First-principles data

Task: estimate the r2SCAN ΔSCF result for F_{Te} in zinc-blende CdTe (charge -1, atom: Te with 4 Cd at 2.81 to 2.99 Å, 4.6 Å from the defect) (remark: such values missed their lab check, which had only other elements).
Answer: Te 3d core-electron binding energy shift (ΔCEBE) relative to the pristine lattice -0.47 eV, Te 3d initial-state CLS vs. defect-free bulk -0.43 eV and core-hole screening component of the tellurium 3d XPS chemical shift vs. the defect-free crystal -0.04 eV